We ran r2SCAN+rVV10 on perovskite SrZrO3 with 2 Bi substituting for Sr and 1 Sr vacancy per 8 formula units (unstressed, most stable arrangement identified, Pm space group) (remark: not checked against measurements) and found that its average Sr–ligand bond length is 2.661 Å, its minimum first-shell bond length R_min of Sr is 2.483 Å, its Sr effective coordination number is 7.9, its maximum deviation of strontium from its ideal crystallographic position is 0.23 Å, its average Bi–ligand bond length is 2.343 Å and its minimum first-shell bond length R_min of Bi is 2.260 Å.
When perovskite SrHfO3 with 1 C for Hf in 8 formula units (stress-free, space group P1) is calculated with r2SCAN+rVV10 (remark: not checked against measurements), the average Sr–ligand bond length is 2.676 Å, the minimum first-shell bond length R_min of Sr is 2.428 Å, the Sr effective coordination number is 8.1, the maximum deviation of strontium from its ideal crystallographic position is 0.46 Å, the average Hf–ligand bond length is 2.061 Å and the minimum first-shell bond length R_min of Hf is 1.889 Å.
When the 8-formula-unit SrZrO3 perovskite supercell with 6 Hf substituted for Zr (stress-free P21/m structure, one SQS configuration) is calculated with r2SCAN+rVV10 (remark: not checked against measurements), the average Sr–ligand bond length is 2.683 Å, the minimum first-shell bond length R_min of Sr is 2.502 Å, the Sr effective coordination number is 8.1, the maximum deviation of strontium from its ideal crystallographic position is 0.17 Å, the average Hf–ligand bond length is 2.079 Å and the minimum first-shell bond length R_min of Hf is 2.076 Å.
When Ruddlesden-Popper-type Sr5Ti4O13 with 1 La and 1 Al substituting for Sr and Ti, respectively, per 2 formula units (lowest-energy configuration found, zero stress, space group C2) is calculated with r2SCAN+rVV10 (remark: not checked against measurements), the average Sr–ligand bond length is 2.698 Å, the minimum first-shell bond length R_min of Sr is 2.458 Å, the Sr effective coordination number is 10.3, the maximum deviation of strontium from its ideal crystallographic position is 0.09 Å, the average La–ligand bond length is 2.674 Å and the minimum first-shell bond length R_min of La is 2.571 Å.